DFT results

low quartz (silicon(IV) oxide), Zr_Si–Oᵢ center, charge -2, C1 symmetry, atom: the defect's O, with 1 Si and 1 Zr as neighbours by r2SCAN meta-GGA (remark: further local modes may be missing) → Si–O–Zr bond angle 163 deg